{"compound": "ordered In0.75Al0.25P", "space_group": "#166", "method": "MS-B86bl", "remark": "doubtful: it includes the strain energy of another functional's geometry", "energy of formation [eV/atom]": 0.0}
{"compound": "HgPb2Se2Cl2", "space_group": "#12", "method": "r2SCAN", "volume [Å³/atom]": 32}
{"compound": "Co2Cr", "space_group": "#62", "method": "HSE06", "energy of formation [eV/atom]": 1.0}
{"compound": "AlPt2", "space_group": "#51", "system": "-1.5% biaxial strain in the (001) plane", "method": "PBEsol", "volume [Å³/atom]": 14}